First-principles data

According to GGA-PBEsol, a two-dimensional (2D) nanosheet of Mo2 Nb1 Se4 Te2 has a DOS within ~0.4 eV of EF of 0.443 states/eV per atom.

At the DFT-LDA level, Li substituting for Au in Au2 Cu13 [No. 2] (substitution level 1/4) shows a DOS within ~0.4 eV of EF of 0.286 states/eV per atom.

At the HSE06 hybrid DFT level, Mg2 Sr3 Zn7 [No. 12] shows a DOS within ~0.4 eV of EF of 0.428 states/eV per atom.

At the GGA-PBEsol level, Ag3 Pd3 Sn2 [No. 25] shows a DOS within ~0.4 eV of EF of 0.398 states/eV per atom.

At the r2SCAN+SOC level, Al substituting for Mg in Cu1 Mg1 Zr4 [No. 123] (substitution level 1/4) shows a DOS within ~0.4 eV of EF of 0.828 states/eV per atom.

According to DFT-LDA, a neutral S-on-Se antisite (next to 3 W) in S2 Se2 Ta1 W1 [No. 156] (supercell of 24 atoms) has a DOS within ~0.4 eV of EF of 0.365 states/eV per atom.

At the r2SCAN meta-GGA level, Mn substituting for vanadium (next to 3 C and 3 N) in C3 N3 V2 Zr4 [No. 156] (substitution level 1/6) (remark: doubtful) shows a DOS within ~0.4 eV of EF of 0.326 states/eV per atom, a spin polarization ratio near the Fermi energy of 11.81 %, a total spin magnetic moment of the cell of 1.774 Bohr magnetons and a maximum spin magnetic moment on a single atom of 2.768 Bohr magnetons.

According to GGA-PBEsol, Sn substituting for Ge (9-fold site) in BaPd6Ge4 [P-6m2] (1 in 12) has a DOS within ~0.4 eV of EF of 0.443 states/eV per atom.

According to r2SCAN meta-GGA, a neutral Rh-on-Ga antisite in Ga2 Rh1 Ru1 [No. 123] (supercell of 32 atoms) has a DOS within ~0.4 eV of EF of 0.436 states/eV per atom.

According to DFT-LDA, Pt substituting for Ti in Au2 Ti1 [No. 139] (substitution level 1/9) has a DOS within ~0.4 eV of EF of 0.784 states/eV per atom, a spin polarization ratio near the Fermi energy of 1.84 %, a total spin magnetic moment of the cell of 0.395 Bohr magnetons and a maximum spin magnetic moment on a single atom of 0.064 Bohr magnetons.

According to HSE06 hybrid DFT, a neutral H interstitial defect in Cr1 Ga1 Mg14 [No. 187] (supercell of 32 atoms) has a DOS within ~0.4 eV of EF of 0.302 states/eV per atom, a spin polarization ratio near the Fermi energy of -7.64 %, a total spin magnetic moment of the cell of 8.58 Bohr magnetons and a maximum spin magnetic moment on a single atom of 4.337 Bohr magnetons.

At the GGA-PBEsol level, a neutral Hf vacancy in Hf3Ti2Pt3 [P63/mcm] (32-atom cell) shows a DOS within ~0.4 eV of EF of 0.977 states/eV per atom.

According to HSEsol, a neutral Ru-on-Ni antisite in Ir6 Ni1 Ru1 [No. 123] (supercell of 32 atoms) has a DOS within ~0.4 eV of EF of 0.736 states/eV per atom.

According to r2SCAN meta-GGA, As substituting for Pt in A15 Mo3Pt [No. 223] (dopant: As, 12.5%) has a DOS within ~0.4 eV of EF of 0.876 states/eV per atom.

At the HSE06 hybrid DFT level, Nb substituting for Ta in Hf1 Si6 Ta1 V1 [No. 3] (substitution level 1/4) shows a DOS within ~0.4 eV of EF of 0.220 states/eV per atom.

According to WC, magnetite (iron(II,III) oxide) has a DOS within ~0.4 eV of EF of 0.893 states/eV per atom, a spin polarization ratio near the Fermi energy of -26.64 % and a maximum spin magnetic moment on a single atom of 3.544 Bohr magnetons. When Fe3O4 (Fd-3m) is measured, the ordered moment is 3.82 μB (for Fe, A site, polarized neutron diffraction).

At the r2SCAN+SOC level, Zn substituting for Pt in RuPtNiAl3 [P4mm] (1 in 4) shows a DOS within ~0.4 eV of EF of 0.319 states/eV per atom.

According to GGA-PBEsol, W substituting for Ta in O6 Sr1 Ta3 [No. 160] (substitution level 1/15) has a DOS within ~0.4 eV of EF of 0.395 states/eV per atom.

At the HSE06 hybrid DFT level, Ir substituting for Co (site 2 of 3) in Co5Cu2Al7 [P4/mmm] (20% Ir) (remark: doubtful: the cells may be in different spin or electronic states, so their differences needn't come from the stated change) shows a DOS within ~0.4 eV of EF of 0.224 states/eV per atom.

According to GGA-PBEsol, a neutral vacant Sb site (site 1 of 2) in In3 N1 P1 Sb1 [No. 8] (supercell of 36 atoms) has a DOS within ~0.4 eV of EF of 0.122 states/eV per atom.

According to r2SCAN meta-GGA, Rb substituting for Cs in Cs2NaWF6 [Fm-3m] (1 in 6) (remark: doubtful: the average over energy may be far from the value at the Fermi level itself, and can even change the other way) has a DOS within ~0.4 eV of EF of 0.834 states/eV per atom.

At the r2SCAN+rVV10 level, Co substituting for Al in A15 V3Al (substitution level 1/8) shows a DOS within ~0.4 eV of EF of 1.194 states/eV per atom, a spin polarization ratio near the Fermi energy of -8.59 %, a total spin magnetic moment of the cell of 8.705 Bohr magnetons and a maximum spin magnetic moment on a single atom of 0.849 Bohr magnetons.

At the GGA-PBEsol level, Ca1 Mg1 O6 Ru2 [No. 149] (remark: not the ground state) shows a DOS within ~0.4 eV of EF of 0.541 states/eV per atom, a spin polarization ratio near the Fermi energy of -0.96 %, a Hill shear modulus of 53.66 GPa, a Hill Young's modulus EH of 140.7 GPa, a max. Γ phonon freq. (computed cell) of 672.0 cm-1 and a maximum spin magnetic moment on a single atom of 0.469 Bohr magnetons.

According to r2SCAN meta-GGA, Bi1 Sb1 Ti2 [No. 4] has a DOS within ~0.4 eV of EF of 0.605 states/eV per atom and an energy of mixing ΔE_mix (reference states: TiBi and TiSb, both in space group P213) of 7.210 meV atom⁻¹.

According to HSE03, Cd substituting for In in Ba2Zn4InGe3 [P-4m2] (1 in 4) has a DOS within ~0.4 eV of EF of 0.258 states/eV per atom.

According to r2SCAN meta-GGA, Mo5 Nb2 W1 [No. 71] has a DOS within ~0.4 eV of EF of 0.477 states/eV per atom and an energy of mixing ΔE_mix (reference states: NbMo3 and NbW3, both in space group Immm) of 5.585 meV atom⁻¹.

According to HSEsol, Mg5Rh6Sn [C2/m] has a DOS within ~0.4 eV of EF of 0.312 states/eV per atom.

At the TM level, RhPtPd6 [P4/mmm] shows a DOS within ~0.4 eV of EF of 1.658 states/eV per atom.

According to GGA-PBEsol, a neutral vacant Y site in As2 Ca1 Ni2 Y1 [No. 194] (supercell of 36 atoms) has a DOS within ~0.4 eV of EF of 0.616 states/eV per atom.

According to SCAN+rVV10, Al1 In1 Pd1 Pt5 [No. 71] has a DOS within ~0.4 eV of EF of 0.574 states/eV per atom and an energy of mixing ΔE_mix (reference states: Pd6AlIn and Pt6AlIn, both in space group Fm-3m) of -5.159 meV atom⁻¹.

At the DFT-LDA level, PdSeI2 [P21/m] shows a DOS within ~0.4 eV of EF of 0.322 states/eV per atom.

At the r2SCAN+D3(BJ)-ATM level, Ag7 Cu2 [No. 148] (remark: doubtful) shows a DOS within ~0.4 eV of EF of 0.230 states/eV per atom.